In the lab, Ga2Te3 (defect zincblende, F-43m) shows a band gap of 1.35 eV. At the hybrid DFT (HSE06) level, Ga₂Te₃ (Cc) shows a theoretical bandgap energy of 1.4 eV. At the DFT (r2SCAN) level, LaSiP₃ (P2₁/c) shows a coherence fraction κ_C/(κ_P + κ_C) at room temperature from r2SCAN BTE calculations of 3 %, a κ_ph anisotropy (most conductive over least conductive direction) at room temperature in r2SCAN of 1.4, a lattice thermal conductivity along the least conductive direction at room temperature (r2SCAN) of 3.44 W m⁻¹ K⁻¹, an average frequency-normalised phonon broadening at room temperature at the r2SCAN level of 1.1 %, a largest principal value of the r2SCAN BTE lattice thermal conductivity tensor at room temperature of 4.85 W m⁻¹ K⁻¹ and a phonon mean free path at 50% cumulative lattice thermal conductivity at room temperature (BTE, r2SCAN) of 54.5 nm.